Computed values

When a bilayer of H-WSeTe (Se-W-Te from the bottom) in AbA CbC stacking (atomic planes listed from the bottom, A/B/C for anions and a/b/c for cations) is calculated with HSE06 on r²SCAN+rVV10 geometries (remark: not checked against measurements), the valence band maximum relative to the vacuum above (at K) is -4.240 eV, the share of the valence band maximum on layer 1 from the bottom is 99 %, the share of the valence band maximum on layer 2 from the bottom is 1 %, the conduction band minimum relative to the vacuum above (at K) is -3.106 eV, the share of the conduction band minimum on layer 1 from the bottom is 0.00 % and the share of the conduction band minimum on layer 2 from the bottom is 100 %.